First-principles data

Q: What does MS2 give for tetragonal YPt2Zn (#123)?
A: The mean density of states in a window of roughly ±0.2 eV centred on EF is 0.417 states/eV per atom and the Fermi velocity averaged over the Fermi surface is 6.583 10⁵ m/s.

Task: estimate the DFT (r2SCAN) result for tetragonal YMgPd6 (#123) (cell parameters taken from CaMgPd6).
Answer: mean density of states in a window of roughly ±0.2 eV centred on EF 0.839 states/eV per atom

Task: estimate the SOGGA result for hexagonal PdSn (#194).
Answer: mean density of states in a window of roughly ±0.2 eV centred on EF 0.453 states/eV per atom and Fermi velocity averaged over the Fermi surface 8.291 10⁵ m/s

Task: estimate the SCAN result for rhombohedral Ge3C (#160) (-2.25% axial strain along [11-20] at fixed cross-section).
Answer: mean density of states in a window of roughly ±0.2 eV centred on EF 0.134 states/eV per atom

Q: What does DFT (r2SCAN) give for orthorhombic Mo2PtRh (#65)?
A: The mean density of states in a window of roughly ±0.2 eV centred on EF is 0.681 states/eV per atom, the Fermi velocity averaged over the Fermi surface is 4.933 10⁵ m/s, the free-carrier plasma energy averaged over all directions is 6.692 eV and the ρ × λ (directional average) is 7.562 10⁻¹⁶ Ω m².

Task: estimate the DFT (PBEsol) result for orthorhombic ZrPt (#51) (cell parameters taken from TiPt).
Answer: mean density of states in a window of roughly ±0.2 eV centred on EF 0.693 states/eV per atom and Fermi velocity averaged over the Fermi surface 4.995 10⁵ m/s

Q: What does revTPSS give for CdSn4Te5 (I4/mmm)?
A: The mean density of states in a window of roughly ±0.2 eV centred on EF is 0.101 states/eV per atom.

Task: estimate the SCAN result for tetragonal Mo6IrPt (#123).
Answer: mean density of states in a window of roughly ±0.2 eV centred on EF 0.835 states/eV per atom

Task: estimate the HISS result for tetrataenite (NiFe) (remark: doubtful: the cell isn't fully relaxed).
Answer: mean density of states in a window of roughly ±0.2 eV centred on EF 0.253 states/eV per atom, near-EF spin polarization -16.47 % and maximum local spin moment 3.515 Bohr magnetons
Experimentally, Fe0.5Ni0.5 (alloy, Fm-3m) has an ordered moment of 2.54 μB (single crystal, for Fe, 300 K, disordered, neutron scattering).

Task: estimate the DFT (r2SCAN) result for tetragonal WPtRu (#129).
Answer: mean density of states in a window of roughly ±0.2 eV centred on EF 0.575 states/eV per atom, free-carrier plasma energy averaged over all directions 5.508 eV, in-plane Drude plasma frequency 6.423 eV, ρ × λ (directional average) 9.708 10⁻¹⁶ Ω m², (ρλ)_ab 7.097 10⁻¹⁶ Ω m² and out-of-plane (c-axis) ρλ product 36.72 10⁻¹⁶ Ω m²

Q: What does LDA (VWN) give for Sn2PtTe6 (P-3m1) (remark: doubtful)?
A: The mean density of states in a window of roughly ±0.2 eV centred on EF is 0.413 states/eV per atom.

Q: What does DFT (PBEsol) give for cubic Hg3SbS4 (#215)?
A: The mean density of states in a window of roughly ±0.2 eV centred on EF is 0.637 states/eV per atom.